initially bare Ir(100), after adsorbing 6.8 Br per nm², reaction Br(g) → Br(surface), 1.18 nm² cell; r²SCAN+rVV10 (remark: this method missed its lab check); integral reaction energy at this coverage, averaged from zero coverage: -3.39 eV
rearranged form of hydroxylated tetragonal SrTiO3(001), SrO-ended, with OH that bridge two Sr and lattice OH, after adsorbing 6.6 HF per nm², reaction HF(g) → HF(surface, split or whole), 1.21 nm² cell; RPBE//r²SCAN+rVV10 (remark: not checked against measurements; a rebuilt layer, which a real surface needn't reach); integral reaction energy at this coverage, averaged from zero coverage: -1.14 eV; avg. reaction energy, initial coverage 5.0 nm⁻², final coverage as stated: -0.88 eV